Simulation summary

crystal, space group, method, result
Fe₃Co₄Si, "P4/mmm, No. 123", DFT-r2SCAN, volumetric mass density 7.97 g/cm3; E_hull (compound itself excluded from the hull) 15 meV/atom; cohesive energy (E_coh) 5.00 eV per atom; density of states at the Fermi level 0.27 per eV per atom
TiSb, "P6₃/mmc, No. 194", DFT-r2SCAN, volumetric mass density 6.45 g/cm3; E_hull (compound itself excluded from the hull) 57 meV/atom; cohesive energy (E_coh) 4.12 eV per atom; density of states at the Fermi level 0.49 per eV per atom
Na2ZrGe2O7, P-1, DFT-r2SCAN, volumetric mass density 4.06 g/cm3; E_hull (compound itself excluded from the hull) -3 meV/atom; cohesive energy (E_coh) 5.31 eV per atom
Ba₂Nb₅O₉, "P4/mmm, No. 123", DFT-r2SCAN, volumetric mass density 6.85 g/cm3; E_hull (compound itself excluded from the hull) -11 meV/atom; cohesive energy (E_coh) 6.66 eV per atom; density of states at the Fermi level 0.14 per eV per atom